Simulation summary

PBE gives Ca6 O2 Pb1 Sn1 (space group Fm-3m, No. 225) a ΔH_mix relative to Ca3PbO (Pm-3m) and Ca3SnO (Pm-3m) of 0.320 meV atom⁻¹.